Ba2Cu2S3O [Fmmm] by DFT-PBEsol (remark: doubtful: the cell and its end members may not have kept one structure) => alloy formation enthalpy from the P4/mmm parent compounds BaCuO2 and BaCuS2 87.68 meV/atom